Simulation summary

| crystal | symmetry | functional | remark | energy relative to the C2221 structure [meV/atom] |
|---|---|---|---|---|
| SiSe₂ | P6₃/mmc | MACE-MPA-0 (machine-learned potential) | doubtful: it includes the strain energy of another functional's geometry | 358.4 |